Calculated properties

α-cristobalite SiO<sub>2</sub>(101) terminated by 4.9 non-geminal single silanol groups per nm², reaction O-SiH3* + NH3 → O-SiH2(NH2)* + H2 (co-reactant's ligand exchange; following O-H* + SiH3(NiPr2) → O-SiH3* + HNiPr2; the grafted Si is bonded to one O of the surface), cell cross-section 1.63 nm² parallel to the surface
functional: ωB97M-V//r²SCAN+rVV10 with a CCSD(T) cluster correction
remark: r2SCAN+rVV10 missed its lab check on barriers; a higher saddle may lie on the way
surface reaction barrier from the adsorbed reactant, E<sub>act</sub>: 1.52 eV
transition state energy with respect to the isolated reactants: 0.87 eV
reverse activation barrier measured from the adsorbed final state: 1.80 eV